Relaxed structures from a DFT study of these cases:
- a regular As-As bond with added 2 F near the interface of Al2O3 on As-terminated In0.5Ga0.5As(001)
- a regular As-As bond near the interface of Al2O3 on As-terminated In0.5Ga0.5As(001)

They can include metastable forms and reference structures, such as a clean host or a free molecule. Learned potentials proposed many of the starting structures, and made any amorphous part.

A periodic cell (Al58As56F2Ga24H4In24O81, charge -2), relaxed in HSE06:
249
Lattice="11.849 0 0 0 11.7451 0 -0.5169 -0.4714 31.2563" pbc="T T T"
As 7.983 2.178 0.106
As 4.197 4.76 0.171
As 0.922 0.757 0.253
As 10.663 4.849 0.317
As 0.664 6.525 0.306
As 8.128 7.803 0.27
H 5.283 5.807 0.364
As 9.643 9.733 0.613
As 3.479 9.385 0.683
In 11.819 2.814 1.538
In 5.773 2.971 1.586
In 5.816 8.765 1.566
Ga 2.673 11.518 1.618
Ga 8.565 0.063 1.664
Ga 2.609 5.78 1.782
Ga 9.06 5.936 1.82
In 11.767 8.586 1.788
As 4.177 1.344 2.968
As 10.116 1.417 3.069
As 7.423 4.421 3.063
As 4.212 7.196 3.132
As 1.465 4.167 3.236
As 7.314 10.22 3.167
As 1.406 10.132 3.266
As 10.2 7.308 3.45
Ga 8.729 2.846 4.547
In 5.709 -0.055 4.606
Ga 2.901 2.757 4.617
In 5.759 5.728 4.638
Ga 2.848 8.653 4.632
In 11.616 11.628 4.624
In -0.079 5.67 4.734
Ga 8.714 8.761 4.721
As 1.482 1.296 6.062
As 7.38 1.366 6.053
As 4.242 4.202 6.123
As 10.097 4.229 6.115
As 1.514 7.188 6.134
As 7.355 7.216 6.109
As 4.186 10.159 6.094
As 10.106 10.174 6.171
Ga 8.734 -0.099 7.572
In -0.099 2.768 7.554
In 5.833 2.774 7.626
Ga 2.87 5.701 7.564
Ga 8.752 5.738 7.575
In -0.112 8.653 7.598
In 5.785 8.697 7.582
Ga 2.824 11.591 7.591
As 10.154 1.306 9.021
As 1.492 4.251 9.015
As 4.236 7.159 9.02
As 7.399 10.152 9.032
As 4.231 1.289 9.071
As 7.42 4.265 9.075
As 10.136 7.175 9.061
As 1.489 10.109 9.076
Ga 2.875 2.811 10.502
Ga 8.822 2.77 10.506
In -0.114 5.67 10.53
Ga 2.882 8.596 10.512
Ga 8.751 8.669 10.519
In -0.13 11.58 10.534
In 5.81 5.73 10.552
In 5.845 11.579 10.572
As 1.478 1.364 11.921
As 7.477 1.322 11.995
As 4.256 4.231 12.024
As 10.181 4.169 12.011
As 1.525 7.106 11.966
As 7.403 7.192 12.007
As 4.308 10.006 11.969
As 10.116 10.118 11.993
Ga 2.907 -0.159 13.228
Ga 8.762 5.649 13.416
In -0.13 8.561 13.365
Ga 8.806 -0.132 13.541
In 5.943 2.819 13.5
Ga 2.874 5.671 13.532
In -0.063 2.74 13.567
In 5.864 8.6 13.63
As 1.462 10.196 14.59
As 4.324 1.187 14.705
As 10.187 7.034 14.812
As 7.457 4.303 15.031
As 7.523 10.114 15.031
As 10.225 1.278 15.093
As 1.564 4.154 15.061
As 4.197 7.116 15.063
Ga 2.813 8.895 16.142
Ga 3.033 2.484 16.326
Ga 9.026 8.562 16.382
In -0.028 11.344 16.413
In 5.722 11.494 16.406
Ga 8.909 2.898 16.538
In -0.143 5.624 16.45
In 5.823 5.684 16.691
As 0.864 7.885 17.382
As 2.154 0.503 17.718
H 8.471 0.272 17.776
As 7.396 1.343 17.759
As 4.577 3.56 17.823
As 7.486 7.35 17.783
As 3.805 10.379 17.844
As 10.848 9.417 17.884
As 10.185 4.39 18.117
H 1.335 7.673 18.804
F 7.422 4.583 19.272
F 5.264 6.465 19.295
Al 3.022 4.044 19.531
Al 8.565 5.842 19.716
O 0.055 1.839 19.835
Al -0.121 3.644 19.846
O 1.385 4.688 19.833
O 9.6 11.369 19.78
Al 6.364 7.945 19.892
Al 1.644 0.995 20.074
O 9.655 7.177 20.132
Al 7.459 1.752 20.196
O 6.731 9.671 20.154
O 4.489 0.389 20.317
Al 10.43 0.961 20.456
O 9.158 2.227 20.489
Al 8.273 10.589 20.528
O 2.733 2.479 20.552
Al 4.46 1.995 20.787
O 6.07 2.713 20.783
O 3.723 5.129 20.81
Al 5.588 10.923 20.794
O 7.178 6.651 20.874
O 7.142 0.157 21.013
Al 5.329 5.977 21.031
O 1.256 -0.209 21.24
Al 2.018 5.842 21.16
O 5.055 7.744 21.266
O 8.847 4.825 21.415
O 2.416 7.535 21.49
Al 9.939 8.059 21.531
O 11.247 3.691 21.609
O 0.244 6.371 21.761
O 9.044 9.664 21.831
Al 9.346 3.258 21.948
O -0.344 8.926 21.901
O 4.589 10.195 22.123
O 10.685 0.786 22.191
Al 3.779 8.527 22.166
Al 0.587 10.429 22.348
Al 7.902 5.888 22.402
O 4.347 2.662 22.537
Al 6.172 3.306 22.497
O 6.148 5.092 22.454
Al 0.939 7.843 22.5
O 1.889 4.809 22.642
O 7.796 2.501 22.652
Al 0.083 4.928 22.697
Al 2.709 3.3 22.852
O 9.117 7.154 22.903
O 1.927 9.427 23.031
Al 11.435 1.928 23.243
O 1.284 2.413 23.327
Al 9.611 10.358 23.339
O 10.088 3.031 23.65
Al 4.714 11.062 23.67
O 5.88 0.785 23.771
O 3.871 7.802 23.842
O 11.297 10.635 23.834
Al 7.552 1.317 23.916
O 8.447 -0.206 23.978
O 3.518 0.594 24.21
O 8.301 5.007 24.183
O 6.068 3.268 24.349
O 0.994 7.484 24.26
Al 4.632 2.028 24.447
O 11.376 5.201 24.388
O 6 10.01 24.426
O 6.862 6.926 24.561
Al 8.64 7.41 24.597
O 8.878 9.195 24.568
O 3.168 3.331 24.664
Al 2.423 8.669 24.661
Al 9.83 4.354 24.819
O -0.065 1.408 24.946
Al 6.589 4.965 24.868
Al 5.149 7.234 24.89
O 3.653 10.04 24.932
Al 7.608 10.305 24.98
Al 1.487 2.381 25.217
Al -0.199 -0.265 25.335
O 4.868 5.528 25.258
Al 0.605 6.214 25.45
Al 2.954 -0.233 25.73
O 7.933 1.691 25.665
Al 3.422 4.672 25.825
O 1.277 10.768 25.937
O 2.279 5.955 26.013
O 9.594 6.922 25.956
Al 5.205 9.889 26.05
O 4.926 2.038 26.256
O 0.957 3.645 26.276
O 2.402 1.333 26.353
O 9.78 3.53 26.385
O 5.139 8.158 26.404
O 2.128 8.478 26.412
O 10.298 0.093 26.456
Al 9.528 1.738 26.504
Al 6.576 2.555 26.479
O 6.82 4.325 26.559
O 7.03 10.218 26.62
O 4.353 11.171 26.936
O 0.167 6.737 27.176
Al 10.299 7.714 27.345
O 11.081 9.325 27.306
Al 1.065 9.605 27.401
Al 3.523 2.08 27.52
O 3.455 3.89 27.454
Al 2.112 7.034 27.55
Al 1.099 3.66 28
Al 10.618 10.933 27.976
Al 5.141 7.689 28.116
O 6.914 2.124 28.184
Al 9.653 3.773 28.225
Al 6.731 4.955 28.188
O 8.502 8.479 28.247
Al 7.699 10.042 28.24
O 9.395 1.976 28.291
O 3.794 6.581 28.298
O 6.564 6.69 28.442
O 0.456 11.185 28.401
O 11.315 4.186 28.594
O 1.851 2.171 28.685
O 8.406 4.955 28.707
O 1.698 5.297 28.701
O 1.747 8.524 28.737
O 9.028 11.165 28.68
Al 4.747 11.293 28.677
O 4.48 1.404 28.896
O 10.209 6.816 28.899
O 4.689 9.228 28.864
Al 7.978 0.899 29.043
Al 3.6 4.916 28.959
Al -0.098 5.885 29.017
O 6.555 11.226 28.98
O 5.439 4.178 29.101
Al 8.377 6.889 29.125
O 2.983 11.118 29.261
Al 1.548 0.516 29.384
Al 5.756 2.448 29.517
Al 3.039 9.357 29.642
H 9.519 9.455 30.43

A periodic cell (Al58As56F2Ga24H4In24O81, charge -2), relaxed in HSE06:
249
Lattice="11.849 0 0 0 11.7451 0 -0.5169 -0.4714 31.2563" pbc="T T T"
As 0.953 0.755 0.221
As 7.977 2.125 0.192
As 4.178 4.709 0.162
As 10.645 4.792 0.314
As 0.642 6.474 0.346
As 8.12 7.729 0.252
H 5.272 5.74 0.393
As 3.501 9.365 0.642
As 9.609 9.673 0.622
In 11.805 2.763 1.544
In 5.733 2.93 1.635
In 5.815 8.706 1.552
Ga 2.671 11.477 1.6
Ga 8.543 -0.003 1.692
Ga 2.601 5.717 1.798
Ga 9.028 5.893 1.81
In 11.72 8.549 1.811
As 4.14 1.293 2.989
As 10.1 1.361 3.07
As 7.396 4.385 3.076
As 4.188 7.153 3.122
As 1.435 4.12 3.243
As 7.28 10.165 3.176
As 1.39 10.093 3.25
As 10.164 7.248 3.461
Ga 8.699 2.791 4.545
Ga 2.856 2.708 4.635
In 5.714 5.684 4.648
Ga 2.814 8.6 4.625
In 5.675 11.632 4.618
In 11.591 11.574 4.629
In 11.736 5.615 4.745
Ga 8.673 8.71 4.727
As 1.429 1.253 6.074
As 7.341 1.318 6.053
As 4.19 4.162 6.132
As 10.056 4.173 6.111
As 1.472 7.144 6.134
As 7.299 7.179 6.114
As 4.145 10.1 6.092
As 10.061 10.13 6.171
In 5.777 2.717 7.623
In 11.689 2.718 7.577
Ga 2.807 5.651 7.582
Ga 8.697 5.685 7.553
In 5.727 8.646 7.609
In 11.682 8.602 7.596
Ga 2.771 11.53 7.576
Ga 8.685 11.599 7.583
As 4.164 1.223 9.048
As 10.086 1.264 9.047
As 1.421 4.205 9.04
As 7.362 4.224 9.049
As 4.157 7.117 9.039
As 10.069 7.117 9.037
As 7.344 10.111 9.049
As 1.428 10.069 9.061
Ga 2.801 2.72 10.493
Ga 8.733 2.743 10.514
In 11.639 5.632 10.544
In 5.747 5.668 10.533
Ga 2.781 8.555 10.525
Ga 8.703 8.604 10.511
In 11.673 11.533 10.538
In 5.761 11.533 10.579
As 1.408 1.305 11.957
As 7.369 1.306 11.992
As 4.208 4.13 11.97
As 10.085 4.134 12.034
As 1.401 7.087 11.983
As 7.312 7.153 11.988
As 4.211 9.964 11.974
As 10.103 10.024 11.973
Ga 2.822 11.512 13.288
Ga 8.775 -0.183 13.406
Ga 2.769 5.546 13.399
Ga 8.643 5.623 13.415
In -0.182 8.547 13.51
In -0.147 2.702 13.595
In 5.815 2.746 13.567
In 5.751 8.537 13.619
As 4.14 1.174 14.808
As 1.444 10.166 14.772
As 4.051 6.971 14.935
As 9.961 7.053 14.878
As 7.4 10.171 14.89
As 10.096 1.174 14.991
As 1.467 4.203 15.008
As 7.324 4.308 15.074
Ga 2.825 8.729 16.222
Ga 8.785 8.704 16.344
Ga 2.698 2.437 16.41
Ga 8.802 2.805 16.426
In 11.546 5.645 16.421
In 5.625 11.466 16.39
In -0.102 11.465 16.533
In 5.558 5.596 16.674
As 0.703 7.885 17.437
As 10.844 3.494 17.581
As 6.559 7.883 17.611
H 8.403 0.242 17.762
As 2.085 0.48 17.793
As 7.323 1.305 17.753
As 4.394 3.456 17.845
As 4.608 9.508 17.811
As 10.661 9.444 17.86
F 8.451 5.503 18.667
H 1.043 7.626 18.888
Al 2.83 4.034 19.491
F 5.939 5.527 19.604
O 9.555 -0.251 19.778
Al -0.257 3.672 19.838
O 1.233 4.719 19.815
Al 6.424 8.053 20.038
Al 1.563 1.026 20.114
O -0.008 1.893 20.14
Al 7.458 1.768 20.185
Al 8.755 6.168 20.155
O 9.946 7.386 20.195
O 6.807 9.751 20.238
O 4.512 0.456 20.273
O 9.122 2.337 20.529
Al 10.351 1.033 20.551
Al 4.473 2.099 20.623
Al 8.303 10.67 20.595
O 2.655 2.537 20.679
O 6.106 2.816 20.692
O 3.552 5.163 20.711
Al 5.602 10.993 20.759
Al 5.136 5.867 21.026
O 4.977 7.639 21.032
O 7.145 0.231 21.057
Al 1.903 5.864 21.132
O 7.466 7.084 21.058
O 1.304 -0.139 21.365
O 11.045 3.913 21.549
O 8.66 4.997 21.538
O 2.434 7.526 21.498
Al 10.072 8.234 21.656
O 0.246 6.448 21.796
O 9.178 9.832 21.879
Al 9.266 3.415 21.969
O -0.206 9.018 22.03
Al 3.818 8.51 22.105
O 4.649 10.163 22.072
O 10.499 0.705 22.322
O 4.368 2.703 22.446
Al 6.141 3.399 22.416
O 6.071 5.196 22.408
Al 0.775 10.452 22.478
O 7.76 2.618 22.643
Al 2.635 3.194 22.621
O 1.8 4.734 22.569
Al 7.792 6.17 22.639
Al 1.017 7.85 22.573
Al 0.017 4.987 22.681
O 9.362 7.208 22.972
O 2.077 9.388 23.09
Al 9.789 10.81 23.234
O 1.226 2.36 23.319
Al 11.364 1.869 23.353
O 10.071 3.062 23.637
Al 4.777 11.046 23.636
O 5.877 0.798 23.749
O 4.048 7.781 23.769
Al 7.489 1.474 23.944
O -0.363 10.816 23.893
O 8.48 0.011 23.978
O 3.529 0.567 24.148
O 7.07 7.2 24.155
O 6.056 3.228 24.278
O 8.262 4.994 24.292
O 1.182 7.36 24.281
Al 4.615 2.025 24.379
O 11.376 5.206 24.388
O 6.122 10.063 24.391
O 9.085 9.457 24.544
O 3.199 3.365 24.59
Al 8.829 7.715 24.561
Al 2.599 8.576 24.678
Al 9.839 4.373 24.844
Al 5.406 7.286 24.76
O 3.766 10.026 24.926
Al 7.729 10.455 24.945
Al 6.659 4.724 24.983
O -0.106 1.536 25.093
Al 1.531 2.492 25.174
O 5.11 5.58 25.24
Al 0.809 5.988 25.434
Al -0.1 -0.175 25.451
Al 3.026 -0.219 25.702
O 7.927 1.72 25.732
Al 3.616 4.684 25.765
O 2.512 5.987 25.995
O 9.571 7.04 25.959
Al 5.329 9.924 26.019
O 1.37 10.816 25.999
O 4.939 2.029 26.225
O 1.027 3.851 26.192
O 2.433 1.394 26.273
O 5.343 8.161 26.321
O 9.83 3.534 26.402
O 2.245 8.508 26.421
O 10.322 0.078 26.499
Al 9.562 1.736 26.529
O 7.121 10.327 26.594
Al 6.573 2.413 26.651
O 6.82 4.175 26.655
O 4.429 11.204 26.899
O 0.296 6.68 27.071
Al 10.567 7.62 27.233
O 11.164 9.294 27.307
O 3.535 3.911 27.417
Al 1.147 9.622 27.408
Al 3.537 2.098 27.491
Al 2.208 7.043 27.524
Al 1.159 3.723 27.948
Al 5.244 7.684 28.045
Al 10.627 10.878 28.001
Al 9.712 3.772 28.247
O 9.41 1.992 28.315
O 6.918 2.09 28.331
Al 6.782 4.894 28.256
O 3.879 6.596 28.289
Al 7.681 10.099 28.261
O 6.613 6.625 28.392
O 8.353 8.541 28.407
O 0.466 11.183 28.405
O 1.86 2.19 28.599
O -0.467 4.195 28.582
Al 4.764 11.302 28.649
O 8.472 4.955 28.71
O 1.762 5.322 28.692
O 1.784 8.496 28.728
O 9.054 11.176 28.727
O 10.286 6.839 28.814
O 4.732 9.222 28.782
O 4.464 1.414 28.885
Al 3.667 4.93 28.946
O 6.55 11.259 29.006
Al 8.028 0.899 29.14
Al -0.043 5.869 29.105
Al 8.417 6.912 29.069
O 5.464 4.158 29.163
O 2.995 11.096 29.197
Al 1.571 0.524 29.351
Al 5.716 2.42 29.628
Al 3.099 9.332 29.603
H 9.487 9.408 30.443

A periodic cell (Al58As56F2Ga24H4In24O81, charge -1, net moment 1 μB), relaxed in HSE06:
249
Lattice="11.849 0 0 0 11.7451 0 -0.5169 -0.4714 31.2563" pbc="T T T"
As 7.988 2.161 0.13
As 0.919 0.748 0.249
As 4.2 4.755 0.18
As 10.667 4.844 0.319
As 0.668 6.52 0.312
As 8.13 7.801 0.27
H 5.288 5.8 0.37
As 9.645 9.73 0.617
As 3.481 9.38 0.683
In 11.822 2.807 1.536
In 5.772 2.966 1.602
In 5.818 8.764 1.565
Ga 2.673 11.513 1.614
Ga 8.569 0.055 1.678
Ga 2.611 5.777 1.789
Ga 9.061 5.934 1.819
In 11.769 8.584 1.789
As 4.171 1.34 2.972
As 10.119 1.417 3.073
As 7.426 4.422 3.066
As 4.213 7.196 3.134
As 1.463 4.164 3.238
As 7.312 10.216 3.173
As 1.407 10.131 3.266
As 10.2 7.307 3.45
Ga 8.73 2.848 4.546
In 5.707 -0.055 4.605
Ga 2.898 2.757 4.619
In 5.759 5.729 4.637
Ga 2.849 8.653 4.63
In 11.619 11.628 4.623
In 11.769 5.67 4.731
Ga 8.714 8.762 4.72
As 1.48 1.297 6.065
As 7.378 1.369 6.051
As 4.238 4.207 6.123
As 10.094 4.234 6.117
As 1.511 7.191 6.132
As 7.353 7.22 6.109
As 4.183 10.162 6.096
As 10.104 10.178 6.17
In -0.101 2.773 7.548
Ga 8.732 -0.092 7.566
In 5.83 2.779 7.618
Ga 2.866 5.706 7.559
Ga 8.749 5.745 7.571
In -0.114 8.658 7.589
In 5.783 8.702 7.576
Ga 2.821 11.596 7.59
As 10.148 1.316 9.02
As 1.486 4.258 9.014
As 4.231 7.167 9.016
As 7.394 10.162 9.03
As 4.226 1.299 9.07
As 7.414 4.272 9.072
As 10.131 7.187 9.06
As 1.482 10.116 9.075
In -0.135 -0.155 10.524
Ga 2.867 2.819 10.494
Ga 8.817 2.782 10.497
In -0.123 5.678 10.517
In 5.802 5.737 10.54
Ga 2.876 8.603 10.499
Ga 8.747 8.684 10.508
In 5.842 -0.151 10.562
As 1.467 1.377 11.919
As 7.471 1.341 11.996
As 4.248 4.243 12.023
As 10.17 4.184 12.009
As 1.518 7.113 11.958
As 7.394 7.203 11.997
As 4.296 10.024 11.957
As 10.108 10.134 11.994
Ga 2.896 -0.146 13.217
In -0.131 8.574 13.345
Ga 8.748 5.667 13.399
Ga 8.813 -0.099 13.529
In 5.932 2.835 13.494
Ga 2.855 5.675 13.516
In -0.074 2.756 13.556
In 5.851 8.617 13.596
As 1.45 10.21 14.583
As 4.316 1.198 14.697
As 10.193 7.033 14.799
As 7.457 4.319 15.034
As 4.173 7.147 15.037
As 7.504 10.141 15.009
As 10.216 1.308 15.103
As 1.552 4.164 15.064
Ga 2.8 8.919 16.135
Ga 3.022 2.489 16.311
Ga 9.086 8.634 16.301
In 5.708 -0.227 16.404
In -0.03 11.368 16.398
In -0.136 5.648 16.456
Ga 8.892 2.916 16.555
In 5.754 5.654 16.622
As 0.857 7.911 17.388
As 7.251 7.624 17.59
As 2.148 0.507 17.715
H 8.471 0.284 17.772
As 7.389 1.347 17.772
As 4.572 3.56 17.812
As 3.797 10.389 17.842
As 10.838 9.443 17.88
As 10.181 4.421 18.128
H 1.316 7.704 18.815
F 7.433 4.85 19.074
F 5.289 6.504 19.299
Al 3.008 4.039 19.513
O 0.045 1.854 19.83
O 1.376 4.688 19.824
O 9.592 11.382 19.786
Al -0.131 3.656 19.852
Al 8.651 5.761 19.886
Al 6.365 7.942 19.952
Al 1.631 1.001 20.065
O 9.633 7.192 20.099
Al 7.458 1.719 20.219
O 6.736 9.665 20.159
O 4.516 0.392 20.307
Al 10.423 0.976 20.455
O 9.146 2.244 20.48
O 2.738 2.469 20.502
Al 8.281 10.583 20.538
Al 4.461 1.999 20.773
O 6.081 2.724 20.764
O 3.714 5.134 20.777
Al 5.591 10.919 20.808
O 7.208 6.657 20.883
O 7.147 0.139 21.04
Al 5.306 5.97 21.031
Al 2.012 5.837 21.148
O 1.235 -0.198 21.238
O 5.063 7.735 21.296
O 8.787 4.796 21.453
O 2.417 7.526 21.482
Al 9.952 8.048 21.527
O 11.218 3.721 21.604
O 0.235 6.365 21.762
O 9.058 9.65 21.827
O -0.331 8.914 21.889
Al 9.35 3.227 21.977
O 4.589 10.191 22.125
O 10.655 0.826 22.192
Al 3.767 8.526 22.179
Al 0.605 10.414 22.343
O 6.126 5.081 22.424
O 4.339 2.662 22.516
Al 6.165 3.296 22.491
Al 7.856 5.892 22.474
Al 0.946 7.83 22.503
O 1.898 4.812 22.634
O 7.792 2.483 22.652
Al 0.091 4.921 22.71
Al 2.718 3.31 22.887
O 9.141 7.129 22.897
O 1.946 9.414 23.022
Al 11.438 1.915 23.273
O 1.277 2.437 23.335
Al 9.617 10.364 23.334
O 10.096 3.027 23.67
Al 4.718 11.055 23.678
O 5.88 0.779 23.774
O 3.874 7.786 23.844
O 11.307 10.641 23.815
Al 7.548 1.315 23.933
O 8.452 -0.205 23.978
O 3.52 0.587 24.214
O 8.295 4.973 24.195
O 6.059 3.262 24.332
O 1 7.48 24.261
O 11.381 5.196 24.397
O 6.012 10.004 24.424
Al 4.64 2.015 24.464
O 6.88 6.911 24.479
Al 8.661 7.42 24.59
O 8.891 9.196 24.558
O 3.184 3.326 24.676
Al 2.433 8.657 24.672
Al 9.837 4.348 24.845
Al 6.594 4.922 24.903
Al 5.171 7.223 24.872
O 3.665 10.028 24.931
O -0.039 1.383 24.952
Al 7.619 10.304 24.983
Al 1.495 2.369 25.235
Al -0.19 -0.287 25.341
O 4.893 5.522 25.272
Al 0.615 6.209 25.457
Al 2.963 -0.247 25.738
O 7.928 1.676 25.684
Al 3.44 4.668 25.843
O 1.288 10.743 25.93
O 2.289 5.943 26.01
O 9.592 6.91 25.951
Al 5.221 9.876 26.054
O 4.935 2.026 26.268
O 0.962 3.632 26.285
O 2.414 1.319 26.362
O 9.783 3.513 26.404
O 5.176 8.139 26.39
O 2.145 8.461 26.419
O 10.303 0.082 26.456
Al 9.524 1.723 26.528
Al 6.582 2.516 26.535
O 6.823 4.288 26.581
O 7.044 10.209 26.62
O 4.368 11.158 26.934
O 0.17 6.728 27.172
Al 10.3 7.702 27.347
O 11.087 9.312 27.298
Al 1.072 9.586 27.406
Al 3.524 2.068 27.541
O 3.465 3.879 27.465
Al 2.118 7.015 27.56
Al 1.106 3.652 28.01
Al 10.626 10.919 27.979
Al 5.153 7.671 28.108
O 6.922 2.098 28.225
Al 6.738 4.934 28.21
O 8.512 8.46 28.237
Al 7.709 10.025 28.244
O 9.4 1.958 28.311
Al 9.663 3.755 28.253
O 3.806 6.563 28.291
O 6.573 6.671 28.44
O 0.466 11.17 28.394
O 11.326 4.174 28.606
O 1.863 2.16 28.689
O 8.413 4.94 28.719
O 1.705 5.295 28.7
O 1.749 8.504 28.741
O 9.037 11.147 28.686
Al 4.755 11.274 28.681
O 4.487 1.385 28.907
O 10.215 6.802 28.899
O 4.692 9.21 28.85
Al 3.61 4.905 28.971
Al -0.092 5.875 29.032
O 6.563 11.201 28.989
Al 7.986 0.872 29.078
O 5.444 4.157 29.117
Al 8.384 6.876 29.131
O 2.987 11.1 29.252
Al 1.554 0.5 29.387
Al 5.755 2.428 29.554
Al 3.045 9.339 29.64
H 9.519 9.458 30.434
